Simulation summary

[r²SCAN+rVV10] orthorhombic Pca2_1 Hf0.5Zr0.5O2 with Al and Ce on 6.25% and 3.12% of the cation sites and compensating V_O on 1.56% of the O sites, stress-free, one quasi-random Zr15Hf14Al2CeO63 cell, uniform polarization reversal with oxygen crossing the cation planes, through Pbcm (remark: this method missed its lab check; real films switch at far lower fields): intrinsic coercive field from the maximum slope of the switching path, forward = 14.3 MV/cm, intrinsic coercive field for backward switching, from the steepest slope of the energy path = 15.2 MV/cm
[DFT (PBEsol)] polar orthorhombic (Pca21) Hf0.5Zr0.5O2 with S on 3.12% of the anion sites, stress-free, one quasi-random Hf16Zr16O62S2 cell, uniform polarization reversal through the tetragonal structure (remark: the same calculation in r2SCAN+rVV10 missed its lab check; the tetragonal structure is distorted; real films switch at far lower fields): intrinsic coercive field from the maximum slope of the switching path, forward = 15.5 MV/cm, intrinsic coercive field for backward switching, from the steepest slope of the energy path = 17.2 MV/cm
[RPBE//rev-vdW-DF2] the reaction C2H5* → CH3CH* + H* on Ir(111): reaction barrier measured from the adsorbed reactant = 0.45 eV
[HSE06 on r²SCAN geometries] amorphous gallium-zinc oxide (1:2 Ga:Zn), O atom (bonded to 1 Ga and 2 Zn; 3.52 Å from the defect) at interstitial H (charge +1; as a hydroxyl; nearest metals Zn at 2.5 Å, Zn at 2.7 Å, Zn at 2.8 Å, Ga at 2.8 Å and Ga at 3.1 Å) (remark: such values missed their lab check; a learned potential made the glass; includes a lasting rearrangement of the glass): NQCC C_Q for ¹⁷O = 4.82 MHz
[ωB97M-V/SMD//B3LYP-D4] neutral aqueous hydrolysis of Ge(SiH3)F2–SiH3 (a cluster mimicking SiGe) at the Ge–Si bond, 3 further explicit waters, in pure water, direct path with no adduct (remark: this method missed its lab check): ΔGRC relative to isolated reactants (T = 25 °C) = 9.7 kJ/mol, relative free energy of the first TS at 25 °C (Ge–O formation, Ge–Si rupture and H transfer, separated reactants taken as zero) = 160.7 kJ/mol, G_rel of the intermediate after bond scission and attachment of a new group to the center (25 °C, reference: separated reactants) = 157.2 kJ/mol, Gibbs free energy change from the isolated reactants to the second transition state (involving 2 H transfers) at 25 °C = 161.0 kJ/mol, ΔGPC relative to isolated reactants (T = 25 °C) = -11.6 kJ/mol
[B3LYP-D4/C-PCM] second transition state in the aqueous cleavage of the Si-N bond of SiF3-NHSi(OH)3 (a cluster model of silicon nitride) by HF with H3O⁺, 3 further explicit waters, etchant at 1 mol/L, its parts already together, associative path; at this point: H transfer: Si–N distance to the leaving group = 1.794 angstrom, imaginary frequency (absolute value) = 929 cm⁻¹
[DFT (PBEsol)] Ce-substituted Pca2₁ ZrO2, 18.8% of cation sites, stress-free, one quasi-random Zr26Ce6O64 cell, lowest unconstrained path found for polarization reversal in 32 formula units (remark: not checked against measurements): ΔEsw (switching barrier) = 5.7 meV per formula unit
[r²SCAN (VASP)] CSi (space group P63mc, hexagonal), substitutional B on the Si site at the (5,3) triple Shockley stacking fault on the (0001) plane, 4H polytype, Zhdanov numbers counted towards the Si face, charge -1 (remark: not checked against measurements; uncertain by about 0.01 eV from the potential step across the fault): segregation energy (on the site nearest the fault plane, negative if bound, from the bulk's hexagonal site, from the side of the polar fault on which the guest's energy is lower) = 0.110 eV, segregation energy (on the lowest site near the fault, negative if bound, from the bulk's hexagonal site, from the side of the polar fault on which the guest's energy is lower) = 0.067 eV